Simulation summary

Within PBE0-D3(BJ)//ωB97X-D3(BJ), the gas-phase dissociative electron attachment e⁻ + In(EtCp)Me → InMe⁻ + EtCp (remark: not checked against measurements) is found to have a thermochemical threshold at 0 K of 0.92 eV.
the gas-phase dissociative electron attachment e⁻ + MgH(tBu) → MgH⁻ + tBu was studied in CCSD(T)//ωB97X-D3(BJ) (remark: not checked against measurements), where its thermochemical threshold at 0 K equals 1.27 eV.
Within CCSD(T)//ωB97X-D3(BJ), the gas-phase dissociative electron attachment e⁻ + BHMe2 → BMe2⁻ + H (remark: not checked against measurements) is found to have a thermochemical threshold at 0 K of 4.26 eV.
the gas-phase EI fragmentation pathway ZrBr4 + e⁻ → ZrBr3 + Br⁺ + 2e⁻ was studied in B2GP-PLYP-D3(BJ)//ωB97X-D3(BJ) (remark: not checked against measurements), where its thermochemical threshold at 0 K equals 16.00 eV.
the gas-phase dissociative electron attachment e⁻ + GaH2(NMe3) → GaH(NMe3) + H⁻ was studied in ωB97M-V//ωB97X-D3(BJ) (remark: not checked against measurements), where its thermochemical threshold at 0 K equals 1.18 eV.
electron-impact cracking of CF3OCF=CF2 gas to F⁺ + CF3OCFCF + 2e⁻ (parent molecule: perfluoro(methyl vinyl ether)) was studied in ωB97M-V//ωB97X-D3(BJ), where its thermochemical threshold at 0 K equals 22.96 eV.
Within PBE0-D3(BJ)//ωB97X-D3(BJ), the gas-phase ion-pair formation e⁻ + IrMeF → IrMe⁺ + F⁻ + e⁻ (remark: not checked against measurements; a ground state's spin is unsure) is found to have a thermochemical threshold at 0 K of 9.02 eV.
Within B2GP-PLYP-D3(BJ)//ωB97X-D3(BJ), the electron-induced ion-pair dissociation of gaseous SiF3(O2CH) into the SiF3⁻ anion and a rearranged O2CH⁺ cation (remark: not checked against measurements) is found to have a thermochemical threshold at 0 K of 10.58 eV.
the gas-phase EI fragmentation pathway GeHFCl2 + e⁻ → GeFCl2 + H⁺ + 2e⁻ was studied in PBE0-D3(BJ)//ωB97X-D3(BJ) (remark: not checked against measurements), where its thermochemical threshold at 0 K equals 16.89 eV.
the dissociative attachment process e + VBr3 → Br⁻ + VBr2 in the gas phase was studied in CCSD(T)//ωB97X-D3(BJ) (remark: not checked against measurements; some of this molecule's thresholds have a large triples correction), where its thermochemical threshold at 0 K equals -0.42 eV.
the reaction AsS2(g) + e⁻ → AsS⁻(g) + S(g) was studied in CCSD(T)//ωB97X-D3(BJ) (remark: not checked against measurements), where its thermochemical threshold at 0 K equals 0.93 eV.
the gas-phase dissociative ionization e⁻ + MoSF4 → MoSF3 + F⁺ + 2 e⁻ was studied in B2GP-PLYP-D3(BJ)//ωB97X-D3(BJ) (remark: not checked against measurements), where its thermochemical threshold at 0 K equals 21.96 eV.